DFT results

PBE0-D3(BJ)/SMD//B3LYP-D4 run on OH⁻ attack on a SiF3-OSi(OH)3 cluster representing SiO2 with Si–O bond rupture in aqueous medium, 6 further explicit waters, etchant at 1 mol/L, associative path (remark: this method missed its lab check; no saddle was found, so a constrained structure stands in for it; in ωB97M-V/SMD it lies below a neighboring minimum, so is no barrier from that side) finished: Gibbs free energy of TS6 (Si-O bond cleavage) relative to the separated reactants at 25 °C = -40.9 kJ/mol
ωB97M-V/C-PCM//B3LYP-D4 run on the aqueous cleavage of the Si-N bond of Si(NH2)3-N(SiH3)2 (a cluster model of silicon nitride) by HF with H3PO4, 3 further explicit waters, etchant at 1 mol/L, its parts already together, associative path (remark: this method missed its lab check; in ωB97M-V/SMD it lies below a neighboring minimum, so is no barrier from that side) finished: free energy of the sixth TS referenced to infinitely separated reactants (H transfer) at 25 °C = -53.3 kJ/mol